Simulation summary

Zr4NiCo (I422) by r²SCAN → theoretical band gap 0.00 eV
In3As2S (#164) by LDA → theoretical band gap 0.00 eV
Ge4TeSeS4 (#1) by DD-RSH-CAM → theoretical band gap 2.28 eV
CsRbPdF4 (#47) by HSE → theoretical band gap 4.07 eV